DFT results

PBEsol gives La$_{5}$Se$_{5}$S$_{2}$ (C2/m) a crystal density of 5.69 g cm⁻³, a ΔE vs. competing phases of 44 meV/atom and a DOS(E$_{F}$) of 0.17 per eV per atom.

HSE06 gives Sc$_{23}$Ga$_{7}$Sn$_{2}$O$_{48}$ (P1) a crystal density of 4.54 g cm⁻³.

r²SCAN+rVV10 gives Nb$_{3}$Mo$_{18}$Tc$_{4}$S$_{47}$ (P31m) a crystal density of 5.00 g cm⁻³, a ΔE vs. competing phases of 45 meV/atom and a cohesion energy of 5.12 eV per atom.

r2SCAN predicts that Pa3N4Te (R-3m) has a crystal density of 10.48 g cm⁻³, a ΔE vs. competing phases of 46 meV/atom and a cohesion energy of 6.97 eV per atom.

PBEsol gives YTiGe (P4/nmm) a crystal density of 5.70 g cm⁻³, a ΔE vs. competing phases of -13 meV/atom and a DOS(E$_{F}$) of 0.99 per eV per atom.

r2SCAN predicts that CsN36Si18Ta3W6 (P-6m2) has a crystal density of 5.37 g cm⁻³, a ΔE vs. competing phases of 12 meV/atom, a cohesion energy of 6.29 eV per atom and a DOS(E$_{F}$) of 0.10 per eV per atom.

r2SCAN predicts that Na$_{3}$LuF$_{6}$ (Ia$\bar{3}$) has a crystal density of 4.08 g cm⁻³, a ΔE vs. competing phases of 34 meV/atom and a cohesion energy of 4.80 eV per atom.

r2SCAN gives K2MoO3S (C2/m) a crystal density of 2.95 g cm⁻³, a ΔE vs. competing phases of -1 meV/atom and a cohesion energy of 4.68 eV per atom.

r2SCAN predicts that CsLiMg$_{2}$O$_{3}$ (Ama2) has a crystal density of 3.87 g cm⁻³, a ΔE vs. competing phases of 74 meV/atom and a cohesion energy of 4.32 eV per atom.

r2SCAN gives Fe$_{2}$BeB$_{2}$ (P4/mbm) a crystal density of 6.04 g cm⁻³, a ΔE vs. competing phases of -66 meV/atom, a cohesion energy of 5.41 eV per atom and a DOS(E$_{F}$) of 0.26 per eV per atom.

HSE06 predicts that GaAl3O6 (I41/amd) has a crystal density of 4.25 g cm⁻³ and a ΔE vs. competing phases of 46 meV/atom.

r2SCAN predicts that Mg2ZnN2 (Ibca) has a crystal density of 3.97 g cm⁻³, a ΔE vs. competing phases of 19 meV/atom and a cohesion energy of 3.55 eV per atom.